DFT results

When the (110) surface plane of Ti<sub>4</sub>Al<sub>5</sub> in No. 139 (12.2 Å thick) is calculated with HISS, the electron work function is 4.40 eV. We ran hybrid DFT (HSE06) on Ga<sub>3</sub>Al<sub>3</sub>P<sub>4</sub>As<sub>2</sub> in No. 8 and found that its theoretical max. energy gap near E<sub>F</sub> is 2.118 eV and its theoretical gap between the highest occupied and lowest unoccupied levels is 2.118 eV. We ran DFT (PBEsol) on the (010) surface plane of Ca<sub>3</sub>Zn<sub>4</sub> in No. 71 (4.4 Å thick) and found that its electron work function is 3.12 eV. When the (100) surface plane of Pd<sub>7</sub>GaAs<sub>2</sub> in No. 139 (5.9 Å thick) is calculated with WC, the electron work function is 4.47 eV. When neutral v<sub>Pt</sub> (next to 5 Se and 1 Te) in a sheet of Pt<sub>2</sub>Se<sub>3</sub>Te (24-atom supercell) is calculated with DFT-LDA (remark: doubtful), the electron work function is 5.29 eV. When W<sub>2</sub>GeSi<sub>3</sub> in No. 71 is calculated with SevenNet-l3i5 (machine-learned potential) (remark: without LO-TO splitting), the highest Γ-point phonon frequency is 462 cm-1. When Sc<sub>6</sub>Rh<sub>5</sub>Ge in No. 71 is calculated with PET-MAD-S 1.6 (machine-learned potential), the bulk modulus K is 130 GPa. When the (10-10) surface of PdSn in P63/mmc (3.5 Å film) is calculated with optB88-vdW, the electronic density of states near the Fermi level (within about 0.2 eV) is 0.574 states/eV per atom. When Rb<sub>2</sub>TeBr<sub>3</sub>ClI<sub>2</sub> in No. 8 is calculated with PET-MAD-S 1.6 (machine-learned potential), the isotropic shear modulus μ (Hill approximation) is 4.41 GPa, the isotropic Young's modulus in the Voigt–Reuss–Hill (VRH) scheme is 11.63 GPa, the maximum zone-centre vibrational frequency of the computational cell is 237.3 cm-1, the enthalpy of mixing ΔH<sub>mix</sub> from the I4/m end members Rb<sub>2</sub>TeBr<sub>4</sub>I<sub>2</sub> and Rb<sub>2</sub>TeCl<sub>4</sub>I<sub>2</sub> is 0.794 meV/atom, the Poisson's ratio (Hill) is 0.319 and the longitudinal sound speed in the polycrystalline material is 2.035 km s⁻¹. When MnNi<sub>3</sub>Se<sub>4</sub> in No. 215 is calculated with DFT (r2SCAN) (remark: doubtful: the average over energy may be far from the value at the Fermi level itself, and can even change the other way), the electronic density of states near the Fermi level (within about 0.4 eV) is 0.621 states/eV per atom. We ran DFT (r2SCAN) on the (10-10) surface of MgSn5 in P-62m (9.8 Å film) and found that its electronic density of states near the Fermi level (within about 0.2 eV) is 0.417 states/eV per atom. When P<sub>N</sub> (next to 6 Ti) in VTiCN in No. 160 (1/8 substitution) is calculated with DFT (r2SCAN), the electronic density of states near the Fermi level (within about 0.4 eV) is 0.490 states/eV per atom. When TaTi<sub>2</sub>WMo<sub>2</sub> in No. 123 is calculated with MACE-MPA-0 (machine-learned potential), the bulk modulus K is 167 GPa. We ran HISS on the (010) surface plane of GeSi<sub>2</sub>O<sub>6</sub> in No. 15 (11.1 Å thick) and found that its theoretical E<sub>gap</sub> is 5.16 eV. When the (100) surface plane of YRh<sub>3</sub>P in No. 107 (3.9 Å thick) is calculated with SG4 (remark: doubtful: it includes the strain energy of another functional's geometry), the surface formation energy is 1.89 J m-2. We ran DFT (PBEsol) on NbW<sub>4</sub>Mo in No. 156 and found that its electronic density of states near the Fermi level (within about 0.4 eV) is 0.462 states/eV per atom. We ran DFT (PBEsol) on neutral v<sub>Ag</sub> in Cs<sub>5</sub>AgO<sub>2</sub>Te in No. 123 (36-atom supercell, referenced to the pure elements) and found that its defect formation enthalpy ΔH<sub>f</sub> is 1.82 eV. We ran TASK on InAlO3 in Cmc21 and found that its effective mass of electrons is 0.38 m₀. When undoped AlAs (cubic, F-43m) is measured, the band gap is 2.16 eV (indirect). When Sb<sub>As</sub> in wurtzite aluminum arsenide (1/24 substitution) is calculated with DFT-LDA, the theoretical max. energy gap near E<sub>F</sub> is 1.541 eV and the theoretical gap between the highest occupied and lowest unoccupied levels is 1.541 eV. When a neutral N interstitial in Hf2TiPt9 in P4/mmm (24-atom cell) is calculated with DFT-LDA, the electronic density of states near the Fermi level (within about 0.4 eV) is 0.389 states/eV per atom. We ran DFT (r2SCAN) on AgRh3Pt5 in Fmm2 and found that its volume per atom is 15.0 Å3/atom. When As substituting for Ge in Ca3IrIn3Ge2 in P31m (1 in 6) is calculated with hybrid DFT (HSE06), the electronic density of states near the Fermi level (within about 0.4 eV) is 0.417 states/eV per atom. We ran hybrid DFT (HSE06) on a (010) thin film of Ba<sub>2</sub>Ag<sub>2</sub>Sn (around 13 Å in thickness, indices relative to the ordered structure's axes) and found that its electron work function is 2.84 eV. When Ba<sub>3</sub>LaY<sub>3</sub>O<sub>9</sub> in No. 146 is calculated with mBEEF, the effective mass of electrons is 0.55 m₀.